Simulation summary

At the r2SCAN, without spin-orbit coupling, over all directions level, chalcopyrite MgSnAs2 shows a mean electron mass of 0.10 electron masses.
According to r2SCAN+rVV10, without spin-orbit coupling, over all directions, Cs7O2I3 [Cmmm] has a mean electron mass of 0.47 electron masses.